Simulation summary

MoSe2SnTe2 (space group P-6m2, hexagonal) was studied in LDA (remark: doubtful: it includes the strain energy of another functional's geometry), where its formation energy from the elements equals -0.29 eV per atom. Within MACE-MPA-0 (machine-learned potential), CoPtCu (space group P3m1) (remark: not the ground state) is found to have an elastic stiffness constant C44 of 58.57 GPa and a frequency of the highest optical mode at Γ in the computed cell of 234.4 1/cm. CMo2N3Nb2 (space group P3m1, trigonal) was studied in PBE, where its formation energy from the elements equals -0.63 eV per atom. In2PSb (space group P3m1, trigonal) (biaxial ε∥ = -1%, (0001) plane) was studied in MACE-MPA-0 (machine-learned potential), where its energy relative to the unstrained structure equals 1.912 meV per atom and its avg. in-plane stress (+ = tension) equals -0.992 GPa. Within PBE+rVV10L, AgAsClNi (space group R3m, rhombohedral) (at 5 gigapascals) is found to have an atomic volume of 16.9 Å3/atom. the lead tin titanium oxide Pb3SnTi2O9 (space group P4/mmm, tetragonal) was studied in PBEsol (remark: doubtful), where its hole eff. mass (directional harmonic avg.) equals 0.466 m_e. the cesium rubidium tin iodide CsRbSnI6 (space group F-43m, cubic) was studied in PBEsol, where its formation energy from the elements equals -1.10 eV per atom. the indium gallium aluminum phosphide InGaAlP3 (space group P3m1, trigonal) was studied in PET-OMat-S (machine-learned potential) (remark: without LO-TO splitting), where its highest phonon wavenumber at q = 0 (without LO–TO splitting) equals 423 1/cm.